DFT results

According to GGA-PBEsol, AgSnBi [I4mm] has a density of electronic states g(E) within roughly 0.2 eV on either side of the Fermi level of 0.422 states/eV per atom and a ⟨v_F⟩ of 8.751 10⁵ m/s. According to r²SCAN, Mg2La3Ag [P4/mmm] has a density of electronic states g(E) within roughly 0.2 eV on either side of the Fermi level of 0.962 states/eV per atom.